Calculations on Ge on Al's site next to Hf on Al's site in wurtzite AlN (P63mc) (charge -1, spin 1/2, about Cs symmetry, nucleus: N with 4 Al at 1.89 to 1.91 Å, 3.5 Å from the atom with the most spin, mean of 2 alike) with r2SCAN on HSE06 geometries (remark: in a test radical the isotropic part was over 25% off the all-electron value) yield a ¹⁴N isotropic hyperfine coupling constant of 6.77 MHz and a nitrogen-14 anisotropic hyperfine parameter (A∥ − a)/2 of 0.63 MHz.
Calculations on Ir on Ga's site in wurtzite GaN (P63mc) (charge 0, spin 1, about Cs symmetry, nucleus: N with 3 Ga at 1.91 to 1.96 Å and 1 Ir at 2.04 Å, 2.04 Å from the atom with the most spin, mean of 2 alike) with PBEsol on HSE06 geometries yield a ¹⁴N isotropic hyperfine coupling constant of 6.49 MHz, a nitrogen-14 anisotropic hyperfine parameter (A∥ − a)/2 of 2.31 MHz, a ¹⁴N NQCC of 0.76 MHz and an atomic spin population (Voronoi partitioning) of 0.161 electrons.
With DD-PBE0 on HSE06 geometries, we obtain for Ti on B's site in BN (F-43m) (charge -1, spin 1, about Td symmetry, nucleus: N with 3 B at 1.49 Å and 1 Ti at 1.89 Å, 1.89 Å from the atom with the most spin, mean of 4 alike) a ¹⁴N isotropic hyperfine coupling constant of -3.01 MHz, a nitrogen-14 anisotropic hyperfine parameter (A∥ − a)/2 of -0.04 MHz, a ¹⁴N NQCC of -3.41 MHz and an atomic spin population (Voronoi partitioning) of 0.042 electrons.
With DD-PBE0 on HSE06 geometries, we obtain for C on Si's site next to Ti on Si's site in beta-Si3N4 (P63/m) (charge +1, spin 1/2, about C1 symmetry, nucleus: N with 3 Si at 1.73 Å, 2.8 Å from the atom with the most spin) a ¹⁴N isotropic hyperfine coupling constant of 1.52 MHz, a nitrogen-14 anisotropic hyperfine parameter (A∥ − a)/2 of 1.18 MHz, a ¹⁴N NQCC of -2.31 MHz and an atomic spin population (Voronoi partitioning) of 0.017 electrons.